{"compound": "C7H5FN2S", "space_group": "P21/c", "method": "r2SCAN+rVV10 shifted to the HSE06 gap", "direct-transition absorption onset at α = 1 × 10⁴ cm⁻¹ [eV]": 4.28, "calculated optical absorption onset relative to E_g [eV]": 0.03, "direct-transition absorption onset at α = 10 × 10⁴ cm⁻¹ [eV]": 4.28, "α_dir(589 nm) [per μm]": 0.00, "limiting efficiency of a 0.5-micrometre-thick solar cell based on the direct absorption spectrum [%]": 0.0}